When an In atom (bonded to 5 O and 1 H; to 6 O without the defect; 2.25 Å from the defect) at an O vacancy holding one H (charge +1; as H on metal; the missing O was bonded to 4 In; nearest metals In at 1.9 Å, In at 2.3 Å, In at 2.3 Å, In at 2.4 Å and In at 3.8 Å) in In-Ga-Zn oxide (amorphous, 5:1:6 metal atomic ratio) is calculated with LAK on r2SCAN geometries (remark: such values missed their lab check, which had only other elements; a learned potential made the glass), the ¹¹⁵In quadrupolar coupling constant C_Q is -349 MHz. We ran DFT-r2SCAN on a stack of SiO2 on the polar faces of 4H-SiC (model 4) (interface 2, the C face, (000-1), of 4H-SiC against SiO2) (remark: one small model of the interface; the same calculation in HSE06 missed its lab check) and found that its valence band offset (VBM of 4H-SiC less that of amorphous SiO2) is 2.03 eV and its conduction band offset (CBM of amorphous SiO2 less that of 4H-SiC) is 1.72 eV. We ran DFT-r2SCAN on an O atom (bonded to 2 In, 1 Ga and 1 Zn; 3.74 Å from the defect) at an O vacancy holding one H (charge -1; as H on metal; the missing O was bonded to 1 In, 1 Ga and 2 Zn; nearest metals Zn at 1.7 Å, Zn at 1.8 Å, Ga at 1.8 Å, In at 2.6 Å and Zn at 3.3 Å) in non-crystalline InGaZnO4 formed by cooling at 270 kelvin per picosecond (remark: not checked against measurements; a learned potential made the glass; it may ionize in a larger cell; metals trap two of the electrons, and in HSE06 such forms are almost never as stable as charge +1; without the cell's charged background, about 0.2 eV higher per unit of positive charge; with the core hole its sign may differ) and found that its initial-state O 1s binding energy relative to the average for oxygen in the defect-free film is 0.11 eV and its initial-state O 1s core-level binding energy shift relative to the same atom in the defect-free structure is 0.06 eV. When gaseous CuCl(C2H4) is calculated with PBE0-D3(BJ), the Cu-Cl bond distance, center to ligand is 2.069 angstrom, the Cu-C bond distance, center to ligand is 2.012 angstrom, the q_IAO of the central Cu is 0.73 e and the central-atom Cu charge from Bader charge analysis is 0.59 e.